r2SCAN+rVV10 run on VS2 (No. 164), free-standing 2D crystal, 2 layers finished: density of states within about 0.2 eV of the Fermi level = 0.742 states/eV per atom
PBE+D3(BJ) run on NbMoS4 (Cm), sheet, 1 layer finished: density of states within about 0.2 eV of the Fermi level = 0.521 states/eV per atom